First-principles data

cubic Ta<sub>2</sub>Mn<sub>2</sub>O<sub>7</sub> (Fd-3m, #227), FM by r2SCAN (remark: doubtful: it includes the strain energy of another functional's geometry) -> enthalpy of formation -2.65 eV per atom